Computed values

ZnYSn$_{2}$ in P4/mmm, in the MgYSn$_{2}$ lattice by r2SCAN meta-GGA → mean distance to the nearest neighbour 3.226 Å, mean distance from the Zn site to its 12 nearest neighbours 3.272 Å
Al$_{2}$Ir in Pmmm, in the Al$_{2}$Cu lattice by DFT (PBEsol) → mean distance to the nearest neighbour 2.609 Å, mean distance from the Ir site to its 12 nearest neighbours 2.696 Å
Mg$_{2}$ZnS$_{3}$ in Cc, in the Mg$_{2}$ZnSe$_{3}$ lattice by HSE06 hybrid DFT → mean distance to the nearest neighbour 2.504 Å, mean distance from the S site to its 4 nearest neighbours 2.543 Å
MgPbSSe in P4/mmm, in the MgCdSSe lattice by r2SCAN meta-GGA → mean distance to the nearest neighbour 2.737 Å, mean distance from the Pb site to its 6 nearest neighbours 2.742 Å
BeZnSn$_{2}$As$_{4}$ in I-4, in the BeCdSn$_{2}$As$_{4}$ lattice by r2SCAN meta-GGA → mean distance to the nearest neighbour 2.443 Å, mean distance from the Zn site to its 4 nearest neighbours 2.505 Å
MoO$_{3}$ in R-3c by r2SCAN meta-GGA (remark: doubtful) → mean distance to the nearest neighbour 1.897 Å
FrBiN2 in Fd-3m, on the lattice of FrNbN2 by r2SCAN meta-GGA → mean distance to the nearest neighbour 2.374 Å, mean distance from the Bi site to its 4 nearest neighbours 1.932 Å
MgSnO$_{3}$ in P2$_{1}$/m, in the MgGeO$_{3}$ lattice by HSE06+D3 → mean distance to the nearest neighbour 1.923 Å, mean distance from the Sn site to its 4 nearest neighbours 1.926 Å
Y2Sc2Si2N in I4/mmm, on the lattice of Y2Sc2Ge2N by r2SCAN meta-GGA → mean distance to the nearest neighbour 2.485 Å, mean distance from the Si site to its 9 nearest neighbours 3.014 Å
Sn5Ge4Si in Imm2, +0.75% shear strain between [001] and [100] by r2SCAN meta-GGA → mean distance to the nearest neighbour 2.614 Å, shortest distance from Sn to its first shell of neighbours 2.642 Å, longest distance from Sn to its first shell of neighbours 2.782 Å
AlTe in R-3m, (0001)-plane biaxial strain: +1.5%, cell clamped out of plane by r2SCAN+D3(BJ) → mean distance to the nearest neighbour 2.617 Å, shortest distance from Al to its first shell of neighbours 2.541 Å, longest distance from Al to its first shell of neighbours 2.692 Å
Pd$_{2}$PtAu in P4/mmm, in the Pd$_{2}$CoAu lattice by DFT (PBEsol) → mean distance to the nearest neighbour 2.697 Å, mean distance from the Pt site to its 12 nearest neighbours 2.705 Å
HfS in I4$_{1}$md, in the TiS lattice by DFT (PBEsol) → mean distance to the nearest neighbour 2.447 Å, mean distance from the Hf site to its 6 nearest neighbours 2.448 Å
Cs$_{2}$PbCl$_{2}$At$_{2}$ in I4/mmm, +2% [110] uniaxial strain, lateral dimensions fixed by r2SCAN meta-GGA → mean distance to the nearest neighbour 3.262 Å, shortest distance from At to its first shell of neighbours 3.285 Å, longest distance from At to its first shell of neighbours 3.285 Å
ZnSnN2 in I-42d, on the lattice of ZnTiN2 by r2SCAN meta-GGA → mean distance to the nearest neighbour 1.971 Å, mean distance from the Sn site to its 4 nearest neighbours 2.007 Å
Cs3K2AgSb2 in R-3m, -4.5% biaxial strain in the (0001) plane, other dimensions held by HSE06 hybrid DFT → mean distance to the nearest neighbour 3.276 Å, shortest distance from K to its first shell of neighbours 3.561 Å, longest distance from K to its first shell of neighbours 3.766 Å